Simulation summary

We ran DD-RSH-CAM on Sn on Se's site in Zn4SeS3 (P-43m) (an ordered alloy) (remark: a further charge may be stable) and found that its highest stable charge is 4 e and its lowest stable charge is -2 e.
When Si on Al's site in InAl3As4 (P-43m) (an ordered alloy) is calculated with r²SCAN with HSE06 band edges (remark: a further charge may be stable; this method missed its lab check), the highest stable charge is 1 e and the lowest stable charge is -1 e.
We ran HSE06 on an Au(Ti) center in TiZrPb₂O₆ (R3m, No. 160) (remark: a further charge may be stable) and found that its highest stable charge is 1 e and its lowest stable charge is -3 e.
We ran DD-RSH-CAM on an Agᵢ center in zinc-blende ZnS (F4̄3m, No. 216) (remark: a lower state may be missing; a further charge may be stable; this method missed its lab check) and found that its highest stable charge is 1 e and its lowest stable charge is -1 e.
We ran DD-RSH-CAM on a Se(As) center in AlGa₇As₈ (F4̄3m, No. 216) (site 16e of an ordered alloy, neighbours 1×Al and 3×Ga, ⟨d⟩ = 2.45 Å) (remark: a further charge may be stable; this method missed its lab check) and found that its highest stable charge is 1 e and its lowest stable charge is 0.00 e.
When interstitial Al in MgZnSe2 (P-4m2) (an ordered alloy) is calculated with DD-RSH-CAM (remark: a lower state may be missing; this method missed its lab check), the highest stable charge is 3 e and the lowest stable charge is -1 e.
When a Ta(Al) center in Al₈SbAs₇ (F4̄3m, No. 216) (ordered alloy, 16e, As×4 at 2.48 Å on average) is calculated with DD-RSH-CAM (remark: a charge may not be stable), the highest stable charge is 2 e.
We ran r²SCAN with HSE06 band edges on an Ag(Li) center in LiNbO3-type TaLiO₃ (remark: a further charge may be stable) and found that its highest stable charge is 4 e and its lowest stable charge is 0.00 e.
We ran dielectric-dependent range-separated hybrid r²SCAN on WS₂ (2H, freestanding monolayer, 4% biaxial tension) with P in place of one S atom and found that its highest stable charge is 0.00 e and its lowest stable charge is -1 e.
We ran DD-RSH-CAM on In on Ge's site in Ge4Se3S (P-1) (an ordered alloy, on the 2i site with 1 S + 2 Se neighbours at a mean 2.53 Å) (remark: this method missed its lab check) and found that its highest stable charge is 1 e and its lowest stable charge is -1 e.
When a Mgᵢ center in rock-salt PbSe is calculated with r²SCAN+rVV10 with HSE06 band edges (remark: a further charge may be stable; a lower state may be missing; this method missed its lab check), the highest stable charge is 2 e and the lowest stable charge is 0.00 e.
We ran dielectric-dependent range-separated hybrid r²SCAN on an adatom of Sn on free-standing monolayer phosphorene and found that its highest stable charge is 1 e and its lowest stable charge is 0.00 e.
We ran r²SCAN with HSE06 band edges on an I(As) center in cubic BAs and found that its highest stable charge is 2 e and its lowest stable charge is 0.00 e.
When interstitial Co in CuAu-ordered GaAlAs2 (P-4m2) (an ordered alloy) is calculated with r²SCAN with HSE06 band edges (remark: a lower state may be missing; a further charge may be stable), the highest stable charge is 1 e.
When interstitial Fe in rhombohedral BaTiO3 (R3m) is calculated with r²SCAN with HSE06 band edges (remark: a further charge may be stable; a lower state may be missing), the highest stable charge is 4 e and the lowest stable charge is 1 e.
We ran HSE06 on interstitial Au in Al4Sb3As (P-43m) (an ordered alloy) (remark: a lower state may be missing; this method missed its lab check) and found that its highest stable charge is 1 e and its lowest stable charge is -1 e.